First-principles data

| crystal | space group | case | theory | remark | ¹⁷⁷Hf Fermi contact hyperfine interaction [MHz] | ¹⁷⁷Hf anisotropic hyperfine parameter b (A∥ = a + 2b) [MHz] |
|---|---|---|---|---|---|---|
| monoclinic HfO2 | P21/c | Sc on Hf's site next to interstitial H, charge +1, spin 1/2, about C1 symmetry, nucleus: Hf with 7 O at 2.05 to 2.21 Å, 2.19 Å from the atom with the most spin | DD-PBE0 on HSE06 geometries | the isotropic part lacks core polarization | -15.8 | -0.74 |